DFT results

## dissociation of adsorbed Ta(CH3)2Cl to adsorbed Ta(CH3)Cl and CH3 on N-terminated ε-TaN(10-11)
harmonic transition-state theory on r2SCAN+rVV10//rev-vdW-DF2 results
remark: the same calculation in rev-vdW-DF2 missed its lab check on barriers
log10 of the forward rate constant in s⁻¹ at 200 °C: 10.8
log10 of the forward rate constant in s⁻¹ at 300 °C: 11.2
log10 of the forward rate constant in s⁻¹ at 400 °C: 11.5
log10 of the reverse rate constant in s⁻¹ at 300 °C, per site at unit coverages: 7.1

## TiN(100) (clean surface), tricarbonyl(trimethylenemethane)ruthenium adsorbed on a full inhibitor layer of trichloro(propyl)silane (bound by Si(nPr)Cl3 → SiC3H7Cl2* + Cl*; 1.7 per nm²), less one molecule per cell,, 1.78 nm² supercell, gas pressure 10 Pa
transition-state theory on rev-vdW-DF2//r2SCAN+rVV10 results
remark: not checked against measurements; its electronic state is in doubt; with estimated vibrations
log10 of the equilibrium site occupancy (fraction of sites) by the intact molecule at 250 °C, neglecting reactions: -5.5

## aqueous [MnF3(H2O)3] complex, quintet complex with an octahedral structure
B3LYP-D4/C-PCM with no outer waters results
highest normal-mode frequency (harmonic): 3829 cm-1

## gas-phase reaction SiCl3(CH2CH2CH3) + SiH(OSiH3)3 → SiHCl2(CH2CH2CH3) + SiCl(OSiH3)3, second reactant: a molecular model of a hydride; surface modeled: silica
ωB97M-V//ωB97X-D3(BJ) results
quantum tunnelling correction factor at 100 °C from the Eckart model for the highest transition state: 1
quantum tunnelling correction factor at 200 °C from the Eckart model for the highest transition state: 1
quantum tunnelling correction factor at 300 °C from the Eckart model for the highest transition state: 1
quantum tunnelling correction factor at 400 °C from the Eckart model for the highest transition state: 1

## silanol-terminated SiO2(101) in the α-cristobalite structure, α_OH = 4.9 OH/nm² (single silanols only), reaction O-WF5* + AlEt3 → O-WEtF4* + AlEt2F (ligand swap with a co-reactant; following O-H* + WF6 → O-WF5* + HF; the grafted W is bonded to one O of the surface), 1.63 nm² surface cell
RPBE//r2SCAN+rVV10 results
remark: not checked against measurements
binding energy before reaction (negative if bound): -0.03 eV
ΔE_rxn from the separated reactants to the separated products: -0.22 eV
reaction energy for the lowest-energy site found, between separated reactants and separated products: -0.20 eV
pre-desorption reaction energy, from separated reactants to adsorbed products: -0.16 eV
product desorption energy: -0.06 eV

## low-density a-InGaZnO4 model with ρ = 5.53 g·cm⁻³, 24 Zn atoms, quenched, defect-free, sample ID 7
DFT (r2SCAN) results
remark: not checked against measurements; a learned potential made the glass
standard deviation of the initial-state Zn 1s core-level shift across atoms: 0.27 eV
most negative Zn 1s core-level binding-energy shift from the average (initial-state approximation): -0.43 eV
largest upward shift of the Zn 1s core-level binding energy from its site-averaged value (initial-state model): 0.51 eV

## Pca2_1 HfO2:Y with 6.25% Y on the cation sublattice and 1.56% compensating plus 1.56% uncompensated V_O on the O sublattice, fully relaxed, single Hf30Y2O62 SQS
DFT (PBEsol) results
remark: not checked against measurements
B_H: 209 GPa
VRH shear modulus: 101 GPa

## MgO (Fm-3m), K dopant on a Mg site
DD-RSH-CAM results
remark: a further charge may be stable; this method missed its lab check
maximum stable charge state: 0.00 e
q_min (lowest stable charge state): -1 e